PBEsol predicts that the point defect W_Sr in rock-salt strontium oxide (substitution level 1/16) has a net magnetic moment of the simulation cell (spin only) of 2 Bohr magnetons and a largest local spin magnetic moment μ_spin of 1.131 Bohr magnetons.

optPBE-vdW gives the point defect O_i^{×} in KLiMnCl6 (space group No. 149) (supercell of 27 atoms) a net magnetic moment of the simulation cell (spin only) of 11 Bohr magnetons and a largest local spin magnetic moment μ_spin of 2.828 Bohr magnetons.

MVS predicts that the point defect Ge_Al (site 2 of 3) in Al2S3 (aluminium sulfide) (space group No. 148) (substitution level 1/16) has a net magnetic moment of the simulation cell (spin only) of 0.992 Bohr magnetons and a largest local spin magnetic moment μ_spin of 0.293 Bohr magnetons.

PBEsol gives the point defect S_Cu^{×} in CsCuS (space group No. 63) (supercell of 36 atoms) (remark: doubtful) a net magnetic moment of the simulation cell (spin only) of 0.125 Bohr magnetons and a largest local spin magnetic moment μ_spin of 0.017 Bohr magnetons.

r2SCAN predicts that the point defect Cl_O (4-fold site) in Mg2BiVO6 (space group No. 63) (substitution level 1/24) has a net magnetic moment of the simulation cell (spin only) of 1 Bohr magnetons and a largest local spin magnetic moment μ_spin of 0.381 Bohr magnetons.

PBEsol+SOC gives Ag substituting for Ca in BaCa2MgSi2O8 (space group P-3) (1 in 6) a net magnetic moment of the simulation cell (spin only) of 0.936 Bohr magnetons, a largest local spin magnetic moment μ_spin of 0.339 Bohr magnetons and a maximum on-site orbital magnetic moment (absolute value) of 0.017 Bohr magnetons.

PBEsol predicts that the point defect Ti_V^{×} in VTiTaO6 (space group No. 102) (supercell of 36 atoms) has a net magnetic moment of the simulation cell (spin only) of 7 Bohr magnetons and a largest local spin magnetic moment μ_spin of 1.496 Bohr magnetons.

PBEsol gives the point defect Tl_Cd in BaCdS2 (space group No. 62) (substitution level 1/8) (remark: doubtful) a net magnetic moment of the simulation cell (spin only) of 0.333 Bohr magnetons and a largest local spin magnetic moment μ_spin of 0.061 Bohr magnetons.

HSE12s predicts that Pt substituting for Ni in CoNi2Cu3Al6 (space group Cmmm) (1 in 4) (remark: doubtful) has a net magnetic moment of the simulation cell (spin only) of 2.684 Bohr magnetons and a largest local spin magnetic moment μ_spin of 1.661 Bohr magnetons.

rVV10 gives CuAsF5 (space group No. 15) a net magnetic moment of the simulation cell (spin only) of 4 Bohr magnetons and a largest local spin magnetic moment μ_spin of 0.730 Bohr magnetons.

EV93 gives the point defect Hf_Ba (4-fold site) in palmierite-type Ba3Nb2O8 (space group No. 166) (substitution level 1/6) a net magnetic moment of the simulation cell (spin only) of 2.005 Bohr magnetons and a largest local spin magnetic moment μ_spin of 1.263 Bohr magnetons.

r2SCAN predicts that the point defect N_O (2-fold site) in alpha-sodium metavanadate (substitution level 1/24) has a net magnetic moment of the simulation cell (spin only) of 1 Bohr magnetons and a largest local spin magnetic moment μ_spin of 0.629 Bohr magnetons.